HSE06 hybrid DFT predicts that a CaAg4ZnGa2(10-10) slab [R-3m] (3.9 Å film) has a calculated bandgap energy of 0.00 eV.
HSE06 hybrid DFT gives a (101) thin film of Sc2O (about 12 Å thick, with Lu for the outermost Sc) a calculated bandgap energy of 0.00 eV.
HISS predicts that a PbBiO2F(010) slab [P2_1/m] (7.7 Å film) has a calculated bandgap energy of 4.38 eV.
r2SCAN meta-GGA predicts that SnNi2SeS2 [C2/m] has a calculated bandgap energy of 0.00 eV.
BLYP gives ordered ScAl0.5In1.5Te4 [C2/m] a calculated bandgap energy of 0.00 eV.
DFT (PBEsol) gives the (110) surface of PtNi2CuAl2 [P4mm] (8.2 Å film) a calculated bandgap energy of 0.00 eV.
HISS gives In2Ga4Te5Se [Cm] a calculated bandgap energy of 1.79 eV.
HSE06 hybrid DFT predicts that ordered BaSb0.25As0.75 [P1] has a calculated bandgap energy of 0.37 eV.
PBEsol+DMFT predicts that CoPtPdNi5 [P4/mmm] has a calculated bandgap energy of 0.00 eV.
HSE06 hybrid DFT predicts that a K2NaNbSe4(100) slab [I-42m] (12.0 Å film) has a calculated bandgap energy of 2.47 eV.
HISS predicts that a BeZn3Te4(100) slab [I-42m] (6.0 Å film) has a calculated bandgap energy of 1.46 eV.
HISS+SOC predicts that a (10-10) thin film of InBiO2 (about 9 Å thick (on the ordered crystal's own axes)) has a calculated bandgap energy of 0.00 eV.
DFT (PBEsol) predicts that GaI2 [C2] has a calculated bandgap energy of 2.22 eV.
HSE06 hybrid DFT gives a CaNiGa2(110) slab [Cmcm] (3.7 Å film) a calculated bandgap energy of 0.00 eV.
r²SCAN+SOC predicts that a LaRhSn(10-10) slab [P-62m] (12.8 Å film) has a calculated bandgap energy of 0.00 eV. When bulk LaRhSn (ZrNiAl type, P-62m) is measured, the band gap is 0 eV (a metal, no gap).
PBEsol+DMFT gives the (110) surface of ScInMnSe3 [Cmcm] (7.4 Å film) (remark: not the ground state) a calculated bandgap energy of 0.36 eV.